DFT results

Ca3Ag3AsP2 in P3, no. 143 / HSE06 (remark: doubtful: it includes the strain energy of another functional's geometry) / energy relative to the P-62m ordering with 67% unlike pairs: 3.017 meV atom⁻¹